* Al$_{2}$VO$_{4}$ (C2/m): r2SCAN+U largest atom-resolved magnetic moment 2.10 Bohr magnetons, min(E$_{non}$-FM) − E$_{FM}$ -226.3 meV per magnetic atom
* Sr$_{3}$MgTcO$_{6}$ (R$\bar{3}$c): r2SCAN largest atom-resolved magnetic moment 1.65 Bohr magnetons, J$_{s}$ 0.00 T, min(E$_{non}$-FM) − E$_{FM}$ -30 meV per magnetic atom
* VCuSi (Pmma): r2SCAN largest atom-resolved magnetic moment 0.94 Bohr magnetons, J$_{s}$ 0.00 T, spin polarization ratio at the Fermi energy (absolute value) 0.00 %, min(E$_{non}$-FM) − E$_{FM}$ -16 meV per magnetic atom
* Ni2O(SO4) (I41/amd): r2SCAN+U largest atom-resolved magnetic moment 1.69 Bohr magnetons, J$_{s}$ 0.00 T, min(E$_{non}$-FM) − E$_{FM}$ -2 meV per magnetic atom
* Fe$_{2}$Ni$_{2}$Ir (P$\bar{4}$m2): r2SCAN (remark: the magnetic order is undecided) largest atom-resolved magnetic moment 3.19 Bohr magnetons, J$_{s}$ 0.85 T, spin polarization ratio at the Fermi energy (absolute value) 4 %, min(E$_{non}$-FM) − E$_{FM}$ -4 meV per magnetic atom
* VO$_{2}$ (P4/mnc): r2SCAN+U largest atom-resolved magnetic moment 0.74 Bohr magnetons, J$_{s}$ 0.00 T, min(E$_{non}$-FM) − E$_{FM}$ -12 meV per magnetic atom
* Sc$_{2}$Mn$_{3}$Ge (Ama2): r2SCAN largest atom-resolved magnetic moment 3.48 Bohr magnetons, J$_{s}$ 0.00 T, spin polarization ratio at the Fermi energy (absolute value) 0.00 %, min(E$_{non}$-FM) − E$_{FM}$ -68 meV per magnetic atom
* VRhBi (F$\bar{4}$3m): r2SCAN+rVV10 largest atom-resolved magnetic moment 1.92 Bohr magnetons, J$_{s}$ 0.00 T, spin polarization ratio at the Fermi energy (absolute value) 0.00 %, min(E$_{non}$-FM) − E$_{FM}$ -124 meV per magnetic atom